Simulation summary

According to DFT-PBEsol, cobalt at the titanium position in A15 Ti3Au (1/24 substitution) has a density of states within about 0.4 eV of the Fermi energy of 1.017 states/eV per atom. According to DFT-PBEsol, Ge substituting for As (next to 2 Bi and 4 Sb) in BiSbAs2 (Pm) (1 in 16) has a density of states within about 0.4 eV of the Fermi energy of 0.221 states/eV per atom.